Calculated properties

Within HISS, HfPdCu (I4mm, no. 107) (-1.5% biaxial (110) strain at constant perpendicular cell length) is found to have a computed electronic band gap of 0.00 eV.

Within DFT (r2SCAN), InAlPBi (P3m1, no. 156) is found to have a near-Fermi-level density of states (DOS, window half-width ≈ 0.2 eV) of 0.165 states/eV per atom, a mean Fermi speed of 3.345 10⁵ m/s, a G_VRH of 21.15 GPa, a VRH Young's modulus of 55.75 GPa, a single-crystal elastic constant C11 of 76.15 GPa and a single-crystal elastic constant C12 of 38.23 GPa.

Zn3S2Se (P63mc) (at 4 GPa) was studied in evGW0@r2SCAN, where its computed Eg (direct) equals 3.430 eV.

Within DFT (LDA), Nb2TiMo (P4/mmm) (+1% uniaxial strain along [001]) is found to have a computed electronic band gap of 0.00 eV.

Sr4Te3 (R-3m, no. 166) was studied in hybrid DFT (HSE06), where its computed electronic band gap equals 0.00 eV.

Within CHGNet 0.3.0 (machine-learned potential), Sr2OsZnO6 (C2/m, no. 12) (remark: without LO-TO splitting) is found to have an ω_max(Γ) of 707 cm^-1.

Sc2SbSe (R-3m, no. 166) was studied in DFT (r2SCAN), where its near-Fermi-level density of states (DOS, window half-width ≈ 0.2 eV) equals 0.476 states/eV per atom and its mean Fermi speed equals 5.031 10⁵ m/s.

Within DFT (LDA), tetragonal CHN (under 0.5 GPa) is found to have a wavenumber of the lowest-lying optical phonon at the Brillouin zone centre (negative if imaginary) of 281.9 cm^-1.

Hf4MnFe3 (P4/mmm, no. 123) was studied in DFT (LDA) (remark: doubtful: it includes the strain energy of another functional's geometry), where its heat of formation equals -0.33 eV per atom.

Within hybrid DFT (HSE06), Ba3Gd2Se6 (I4/mmm) is found to have a highest spin magnetic moment among all atomic sites of 6.873 μ_B.

Within r2SCAN+D3(BJ), C10H7I2NO3S (P-1) is found to have a conduction-band effective mass of 7.69 m_e.

Within DFT (r2SCAN), La4PTe2Se (P2/m, no. 10) (at the lattice parameters of La4PTe2S) is found to have a θD^el of 257.3 K.

Within HISS, Ta2NbGe3C6 (P3m1, no. 156) is found to have a near-Fermi-level density of states (DOS, window half-width ≈ 0.4 eV) of 0.186 states/eV per atom.

Within vdW-DF-C09, Ba2CdO3 (I4/mmm, no. 139) is found to have a heat of formation of -2.39 eV per atom.

Within MS2, alpha-tantalum hemicarbide (strained +3.38% in shear between [1-100] and [0001]) is found to have a mean Fermi speed of 4.264 10⁵ m/s.

Within DFT-PBEsol, ordered Cd0.75Hg0.25S (R3m, no. 160) is found to have a V/N of 25.0 A^3/atom.